DFT results

| crystal | symmetry | method | formation energy [eV/atom] |
|---|---|---|---|
| TaNbIn | I4mm, tetragonal | PET-OMat-S (machine-learned potential) | 0.1 |